First-principles data

hexagonal Ti2PtAl3 (P6_3/mmc); SCAN; net spin moment: 0.38 Bohr magnetons per atom
orthorhombic CoAl2SO8 (Cmmm); HSE06; net spin moment: 0.08 Bohr magnetons per atom
cubic CrMn2Pt (Fm-3m), on the lattice of CrMn2Co; MS-PBEl (remark: doubtful); net spin moment: 1.46 Bohr magnetons per atom
VAu4 (C2/m), +3% biaxial strain in the (100) plane; rev-vdW-DF2; net spin moment: 0.00 Bohr magnetons per atom [expt.: unstrained VAu4 (I4/m): saturation moment per atom 0.2 μB (0 K, approximate value, ordered alloy)]
CaNiO2 (P4/mmm), at 12 GPa; PBEsol+SOC; net spin moment: 0.10 Bohr magnetons per atom
rhombohedral NiO (R-3m), +1.5% uniaxial strain along [1-100]; r2SCAN; net spin moment: 0.00 Bohr magnetons per atom
orthorhombic CoPt2Cu3 (Pmmm); r2SCAN-L; net spin moment: 0.40 Bohr magnetons per atom
χ-WCo3, spins alternating (0001) planes; PBEsol; net spin moment: 0.00 Bohr magnetons per atom